First-principles data

[r²SCAN+rVV10] NaNb2Se4 in P3m1: magnetic moment = 0.00 μB per atom